DFT results

When substitutional vanadium on the W site in Nb$_5$WC$_3$ (P3m1) (sublattice concentration 1/4) is calculated with BEEF-vdW (remark: doubtful: it includes the strain energy of another functional's geometry), the energy of substitution is -0.46 eV.
We ran DFT-LDA on substitutional Se on the P site in YNiP$_2$ (I$\bar{4}$m2) (sublattice concentration 1/18) (remark: doubtful: it includes the strain energy of another functional's geometry) and found that its energy of substitution is 0.22 eV.
When substitutional Mo on the Cr site in quaternary Heusler CrFeCoGa (F$\bar{4}$3m) (sublattice concentration 1/8) is calculated with r2SCAN meta-GGA (remark: doubtful), the energy of substitution is 0.04 eV.
We ran vdW-DF2 on substitutional Au on the Hg site in Ag$_2$HgI$_4$ (P$\bar{4}$2m) (sublattice concentration 1/4) (remark: doubtful: it includes the strain energy of another functional's geometry) and found that its energy of substitution is 0.73 eV.